Simulation summary

[DFT (r2SCAN)] tetragonal ZrTa2Ga4 (I4/mmm): mean ε2 over 800–2500 nm (interband only, no Drude term) = 38